[hybrid DFT (HSE06)] LaIrH6 (Pa-3): calculated minimum vertical gap between the valence and conduction bands = 3.54 eV, calculated fundamental gap including spin–orbit effects = 3.32 eV